When the (100) surface of HfZrMo (space group I4mm) (5.0 Å film) is calculated with r2SCAN meta-GGA, the work function is 3.43 eV.

We ran MS-PBEl on the (110) surface of Ti4Fe (space group I4/m) (15.0 Å film) and found that its work function is 3.70 eV.

When rhombohedral Pt3Te8 (space group R-3, no. 148) is calculated with DFT (PBEsol), the density of states within about 0.4 eV of the Fermi level is 0.484 states/eV per atom, the shear modulus (Hill average) is 36.78 GPa, the Young's modulus (Hill average) is 94.51 GPa, the elastic constant C11 is 109.2 GPa, the elastic constant C12 is 45.71 GPa and the elastic constant C13 is 53.50 GPa.

When V_La^× (site 2 of 2) in orthorhombic CaLa3Se4 (space group Cmmm, no. 65) (32-atom cell, from the pure elements) is calculated with HSE06 hybrid DFT (remark: doubtful: it includes the strain energy of another functional's geometry), the formation energy is 1.97 eV.

We ran DFT (PBEsol) on tetragonal AgPd2Sn (space group P4/mmm, no. 123) and found that its density of states within about 0.4 eV of the Fermi level is 0.459 states/eV per atom.

When monoclinic Au4Pd3Sc2 (1 0 0) (space group C2/m, no. 12) (8.6 Å film) is calculated with r2SCAN meta-GGA, the density of states within about 0.2 eV of the Fermi level is 0.565 states/eV per atom.

We ran HSE06 hybrid DFT on Heusler AlCo2Ta (1 1 0) (4.2 Å film) and found that its work function is 4.81 eV.

When orthorhombic Nb2Si10TaW2 (space group Fmmm, no. 69) is calculated with rMGGAC, the density of states within about 0.4 eV of the Fermi level is 0.209 states/eV per atom.

When orthorhombic Ag3Ni5 (space group Cmmm, no. 65) is calculated with PET-OMat-S (machine-learned potential), the bulk modulus is 146 GPa.

When tetragonal AgCuScY (1 1 0) (space group P4mm, no. 99) (11.9 Å film) is calculated with DFT-LDA, the work function is 3.59 eV.

When V_Co^× (site 2 of 2) in hexagonal AlCo6Ta (space group P-6m2, no. 187) (24-atom cell, from the pure elements) is calculated with PET-OMat-S (machine-learned potential), the formation energy is 1.43 eV.

We ran PET-MAD-S 1.6 (machine-learned potential) on Zr2Se3 (space group R-3) and found that its formation energy is -1.60 eV/atom.

We ran DFT (PBEsol) on a neutral Rh interstitial in Sr2LaRh (space group Cm) (36-atom cell) (remark: doubtful: it relaxed to a cell whose proportions differ from the given one's by over 8%) and found that its density of states within about 0.4 eV of the Fermi level is 0.731 states/eV per atom.

When the (001) surface of CaBi2O4 (space group C2/m) (12.2 Å film) is calculated with SevenNet-l3i5+D3(BJ) (machine-learned potential), the surface energy is 0.41 J/m2.

We ran DFT-LDA on a sheet of orthorhombic MgO8Sn7 (space group Amm2, no. 38) (1 layer) (remark: doubtful) and found that its ionization potential is 5.06 eV.

We ran r2SCAN-L on a (100) film of Sc5GeS5 (about 11 Å thick (on the ordered crystal's own axes), with Y for the outermost Sc) and found that its work function is 3.12 eV.

We ran GAM on a neutral Ca-on-Pd antisite (site 3 of 3) in Ca6Pd5Ag (space group Cmmm) (36-atom cell) and found that its density of states within about 0.4 eV of the Fermi level is 0.430 states/eV per atom.

We ran HSE06+D3 on a sheet of monoclinic SSeSn (space group C2/c, no. 15) (2 layers) and found that its mean distance to the nearest neighbour is 2.598 Å, its height between the outermost atoms is 9.435 Å and its mean spacing of the layers is 6.263 Å.

We ran BEEF-vdW on Heusler Co2GaNb and found that its density of states within about 0.4 eV of the Fermi level is 0.412 states/eV per atom, its spin polarisation near the Fermi level is 33.26 % and its largest spin moment on one atom is 1.010 μB.

When the (001) surface of NiFe2Se4 (space group C2/m) (10.4 Å film) is calculated with r2SCAN meta-GGA (remark: doubtful), the work function is 5.46 eV.

We ran PET-OMat-S (machine-learned potential) on SnSi3CGe3 (space group R3m) and found that its elastic constant C44 is 45.86 GPa, its Poisson's ratio (Hill average) is 0.226, its Vickers hardness (empirical estimate) is 7.905 GPa, its longitudinal speed of sound in a polycrystal is 5.800 km/s, its transverse speed of sound in a polycrystal is 3.453 km/s and its elastic Debye temperature is 416.1 K.

When Hg_In (site 3 of 4) in monoclinic As7Ga3In4 (space group Cm, no. 8) (1 in 12) is calculated with r2SCAN meta-GGA (remark: doubtful), the substitution energy is 1.41 eV.

We ran SCAN+rVV10 on Mo5RuPtAl (space group Pmm2) and found that its density of states within about 0.4 eV of the Fermi level is 0.567 states/eV per atom.

When tetragonal O3SZn4 (space group I-42m, no. 121) is calculated with HSE06 hybrid DFT, the calculated widest gap near the Fermi level is 2.343 eV and the calculated gap between filled and empty levels is 2.343 eV.